Calculated properties

Formula & Symmetry & System & Method & Remark & Result \\
\hline
4H-carborundum & - & $\mathrm{B_{Si}}$–$\mathrm{Cl_{C}}$ center, in its lowest form at each charge & HSE06 & not checked against measurements & transition level above valence band (+1/0) 2.52 eV; pressure coefficient of the transition level's height above the valence band (+1/0) 6 meV/GPa; pressure coefficient of the transition level's depth below the conduction band (+1/0) -3 meV/GPa \\
orthorhombic ordered Mg$_{0.5}$Zn$_{0.5}$O & Pmc2$_{1}$, orthorhombic & $\mathrm{Ir_{Mg}}$, an ordered alloy & r²SCAN with HSE06 band edges & spin-orbit coupling matters here, and is left out; less sure for a partly filled d or f shell; the host's gap may be too narrow & transition level above valence band (+2/+1) 1.72 eV; transition level below conduction band (+2/+1) 2.15 eV; transition level above valence band (+1/0) 2.66 eV; transition level below conduction band (+1/0) 1.20 eV; transition level above valence band (0/-1) 3.72 eV; transition level below conduction band (0/-1) 0.14 eV \\
cubic zinc telluride & F$\bar{4}$3m, cubic & $\mathrm{P_{Te}}$–$\mathrm{v_{Zn}}$ center, in its lowest form at each charge & HSE06 & the pair may not be bound; not checked against measurements & transition level above valence band (-1/-2) 0.72 eV; pressure coefficient of the transition level's height above the valence band (-1/-2) -85 meV/GPa; pressure coefficient of the transition level's depth below the conduction band (-1/-2) 195 meV/GPa \\
HfZrO4 & P21 & interstitial N, an ordered alloy & r²SCAN with HSE06 band edges & a lower state may be missing; a charge may not be stable; the host's gap may be too narrow & transition level above valence band (+3/+2) 1.37 eV; transition level below conduction band (+3/+2) 4.33 eV; transition level above valence band (+2/+1) 1.43 eV; transition level below conduction band (+2/+1) 4.28 eV \\
tetragonal zirconium(IV) silicate & I4$_{1}$/amd, tetragonal & $\mathrm{Cd_{Zr}}$ & r²SCAN with HSE06 band edges + a polaron self-interaction correction & a charge may not be stable; the host's gap may be too narrow; the carriers probably lie mostly on the host's atoms & transition level above valence band (-1/-2) 1.42 eV; transition level below conduction band (-1/-2) 5.03 eV \\
zinc-blende ZnSe & F$\bar{4}$3m, cubic & $\mathrm{Cl_{Se}}$–$\mathrm{In_{Zn}}$ center, in its lowest form at each charge & DD-r²SCAN & the pair may not be bound; not checked against measurements & transition level above valence band (+2/0) 1.78 eV; pressure coefficient of the transition level's height above the valence band (+2/0) -34 meV/GPa; pressure coefficient of the transition level's depth below the conduction band (+2/0) 104 meV/GPa \\
zinc-blende indium monophosphide & F$\bar{4}$3m, cubic & $\mathrm{Mo_{In}}$, net spin 2 μB at charge +1 and 1 μB at charge 0 & DD-r²SCAN & - & transition level above valence band (+1/0) 1.15 eV; transition level below conduction band (+1/0) 0.33 eV \\
rhombohedral LaAlO3 & R-3c & Co on Al's site, net spin 3 μB at charge -1 and 2 μB at charge -2 & HISS & this method missed its lab check & transition level above valence band (-1/-2) 5.90 eV; transition level below conduction band (-1/-2) 0.26 eV \\